First-principles data

wurtzite aluminum nitride, B atom occupying an Al lattice site next to a Zr atom occupying an Al lattice site, charge -1, spin 1, about Cs symmetry, nucleus: Zr with 5 N at 2.13 to 2.60 Å, part of the defect and with the most spin | DD-PBE0 on HSE06 geometries (remark: sensitive to the k-mesh) | ∫(ρ↑ − ρ↓) dV over the atom's Voronoi cell 0.968 electrons
diamond cubic silicon, substitutional Al next to substitutional Au, charge 0, spin 1, about C3v symmetry, nucleus: Si with 4 Si at 2.35 to 2.36 Å, 5.94 Å from the atom with the most spin, mean of 6 alike | PBEsol on HSE06 geometries (remark: the ground state is unsure) | ∫(ρ↑ − ρ↓) dV over the atom's Voronoi cell 0.030 electrons
monoclinic hafnium oxide, Sn atom occupying a Hf lattice site next to a W atom occupying a Hf lattice site, charge +1, spin 1/2, about C1 symmetry, nucleus: W with 7 O at 1.93 to 2.21 Å, part of the defect and with the most spin | hybrid DFT (HSE06) | ∫(ρ↑ − ρ↓) dV over the atom's Voronoi cell 0.755 electrons | integrated s spin density inside the atomic PAW sphere 0.040 electrons | spin-up minus spin-down p occupation in the atom's PAW sphere 0.003 electrons | d contribution to the site's PAW-sphere spin magnetisation 0.737 electrons
HfZrO4 (Pc), Cr on Hf's site, polar orthorhombic phase, Hf and Zr in alternate (001) planes, charge -1, spin 3/2, about C1 symmetry, nucleus: Hf with 7 O at 2.04 to 2.26 Å, 3.43 Å from the atom with the most spin | DD-PBE0 on HSE06 geometries | ∫(ρ↑ − ρ↓) dV over the atom's Voronoi cell 0.001 electrons
hafnium silicate (I41/amd, #141), La atom occupying a Hf lattice site next to a Ti atom occupying a Hf lattice site, charge +1, spin 1, about C1 symmetry, nucleus: La with 8 O at 2.31 to 2.46 Å, part of the defect, 4.83 Å from the atom with the most spin | hybrid DFT (HSE06) | ∫(ρ↑ − ρ↓) dV over the atom's Voronoi cell 0.007 electrons | integrated s spin density inside the atomic PAW sphere 0.001 electrons | spin-up minus spin-down p occupation in the atom's PAW sphere 0.006 electrons | f-electron spin density integrated over the atomic PAW sphere 0.001 electrons
low quartz (silica), Os atom occupying a Si lattice site, charge -1, spin 3/2, about C2 symmetry, nucleus: O with 1 Si at 1.60 Å and 1 Os at 1.94 Å, 1.94 Å from the atom with the most spin, mean of 2 alike | r²SCAN on HSE06 geometries | ∫(ρ↑ − ρ↓) dV over the atom's Voronoi cell 0.179 electrons
monoclinic zirconia, C atom occupying an O lattice site next to a Hf atom occupying a Zr lattice site, charge -1, spin 1/2, on the O site with 4 Zr at a mean 2.21 Å, about C1 symmetry, nucleus: Hf with 6 O at 2.08 to 2.25 Å and 1 C at 2.23 Å, part of the defect, 2.23 Å from the atom with the most spin | hybrid DFT (HSE06) (remark: this charge is never the stable one) | ∫(ρ↑ − ρ↓) dV over the atom's Voronoi cell -0.002 electrons | integrated s spin density inside the atomic PAW sphere -0.001 electrons | spin-up minus spin-down p occupation in the atom's PAW sphere -0.001 electrons | d contribution to the site's PAW-sphere spin magnetisation -0.004 electrons
zinc-blende SiGe, Co at an interstitial site, an ordered alloy, charge 0, spin 3/2, about Td symmetry, nucleus: Si with 4 Ge at 2.40 Å, 7.21 Å from the atom with the most spin, mean of 4 alike | hybrid DFT (HSE06) | ∫(ρ↑ − ρ↓) dV over the atom's Voronoi cell 0.003 electrons | integrated s spin density inside the atomic PAW sphere 0.001 electrons
zinc-blende silicon carbide, Zn atom occupying a Si lattice site, 3C polytype, charge +1, spin 3/2, about Td symmetry, nucleus: Si with 4 C at 1.88 to 1.89 Å, 3.46 Å from the atom with the most spin, mean of 12 alike | PBEsol on HSE06 geometries | ∫(ρ↑ − ρ↓) dV over the atom's Voronoi cell 0.000 electrons
ZB gallium arsenide, Ga antisite on the As site next to a N atom occupying an As lattice site, charge 0, spin 1, about Cs symmetry, nucleus: Ga with 3 As at 2.46 to 2.47 Å and 1 Ga at 2.48 Å, 2.48 Å from the atom with the most spin | hybrid DFT (HSE06) (remark: the ground state is unsure) | ∫(ρ↑ − ρ↓) dV over the atom's Voronoi cell 0.082 electrons | integrated s spin density inside the atomic PAW sphere 0.012 electrons | spin-up minus spin-down p occupation in the atom's PAW sphere 0.048 electrons | d contribution to the site's PAW-sphere spin magnetisation 0.012 electrons
rutile tin dioxide (P42/mnm, #136), Co atom occupying a Sn lattice site, charge -1, spin 2, about D2h symmetry, nucleus: Co with 6 O at 2.01 to 2.04 Å, part of the defect and with the most spin | hybrid DFT (HSE06) | ∫(ρ↑ − ρ↓) dV over the atom's Voronoi cell 3.249 electrons | spin-up minus spin-down p occupation in the atom's PAW sphere 0.003 electrons | d contribution to the site's PAW-sphere spin magnetisation 3.219 electrons
wurtzite GaN (P63mc), Fe on Ga's site next to Ge on Ga's site, charge 0, spin 2, about C1 symmetry, nucleus: Ga with 4 N at 1.94 to 1.95 Å, 3.22 Å from the atom with the most spin | r²SCAN on HSE06 geometries | ∫(ρ↑ − ρ↓) dV over the atom's Voronoi cell 0.007 electrons
β-silicon nitride (P63/m, #176), Hf atom occupying a Si lattice site next to a N monovacancy, charge -2, spin 1/2, on the N site with 3 Si at a mean 1.74 Å, about Cs symmetry, nucleus: Si with 4 N at 1.68 to 1.75 Å, 3.03 Å from the atom with the most spin, mean of 2 alike | PBEsol on HSE06 geometries | ∫(ρ↑ − ρ↓) dV over the atom's Voronoi cell 0.003 electrons
hexagonal lanthanum oxide (P-3m1, #164), Zr atom occupying a La lattice site next to an O monovacancy, charge 0, spin 1/2, on the O site with 4 La at a mean 2.39 Å, about Cs symmetry, nucleus: O with 1 Zr at 2.06 Å and 3 La at 2.37 to 2.46 Å, 2.06 Å from the atom with the most spin, mean of 2 alike | r²SCAN on HSE06 geometries (remark: this charge is never the stable one) | ∫(ρ↑ − ρ↓) dV over the atom's Voronoi cell 0.050 electrons
diamond-cubic germanium, substitutional vanadium, at the measured lattice, charge -1, spin 1, about Td symmetry, nucleus: Ge with 4 Ge at 2.45 Å, 8.0 Å from the atom with the most spin, mean of 12 alike | PBEsol on HSE06 geometries | ∫(ρ↑ − ρ↓) dV over the atom's Voronoi cell -0.002 electrons
bixbyite yttrium oxide, Al atom occupying an Y lattice site next to a N atom occupying an O lattice site, charge 0, spin 1/2, on the Y site with 6 O at a mean 2.28 Å, about C1 symmetry, nucleus: Y with 5 O at 2.23 to 2.34 Å and 1 N at 2.46 Å, 2.46 Å from the atom with the most spin | DD-PBE0 on HSE06 geometries | ∫(ρ↑ − ρ↓) dV over the atom's Voronoi cell -0.004 electrons
monoclinic gallium oxide, Ca atom occupying a Ga lattice site next to an O monovacancy, charge +3, spin 1, on the Ga site with 4 O at a mean 1.84 Å and the O site with 3 Ga at a mean 1.91 Å, about C1 symmetry, nucleus: Ga with 6 O at 1.92 to 2.07 Å, 2.07 Å from the atom with the most spin, mean of 2 alike | DD-PBE0 on HSE06 geometries | ∫(ρ↑ − ρ↓) dV over the atom's Voronoi cell -0.006 electrons
zinc-blende indium phosphide (F-43m, #216), S atom occupying a P lattice site next to a P monovacancy, charge +1, spin 1/2, about C1 symmetry, nucleus: P with 4 In at 2.54 to 2.58 Å, 6.43 Å from the atom with the most spin | hybrid DFT (HSE06) (remark: this charge is never the stable one) | ∫(ρ↑ − ρ↓) dV over the atom's Voronoi cell 0.053 electrons | integrated s spin density inside the atomic PAW sphere 0.006 electrons | spin-up minus spin-down p occupation in the atom's PAW sphere 0.025 electrons | d contribution to the site's PAW-sphere spin magnetisation 0.001 electrons
zinc-blende gallium phosphide, Ga antisite on the P site, charge -1, spin 1/2, about Cs symmetry, nucleus: Ga with 1 Ga at 2.36 Å and 3 P at 2.36 to 2.40 Å, 2.36 Å from the atom with the most spin, mean of 2 alike | hybrid DFT (HSE06) | ∫(ρ↑ − ρ↓) dV over the atom's Voronoi cell 0.033 electrons | integrated s spin density inside the atomic PAW sphere 0.005 electrons | spin-up minus spin-down p occupation in the atom's PAW sphere 0.019 electrons | d contribution to the site's PAW-sphere spin magnetisation 0.007 electrons
tetragonal strontium titanate, Au atom occupying a Ti lattice site, charge -2, spin 1/2, about C1 symmetry, nucleus: Ti with 6 O at 1.84 to 2.07 Å, 3.87 Å from the atom with the most spin | r²SCAN on HSE06 geometries (remark: this charge is never the stable one; some of the distortion may be the host's own) | ∫(ρ↑ − ρ↓) dV over the atom's Voronoi cell 0.033 electrons
anatase TiO2 (I41/amd), Cr on Ti's site, charge 0, spin 1, about C2v symmetry, nucleus: Cr with 6 O at 1.77 to 2.06 Å, part of the defect and with the most spin | r²SCAN on HSE06 geometries | ∫(ρ↑ − ρ↓) dV over the atom's Voronoi cell 1.943 electrons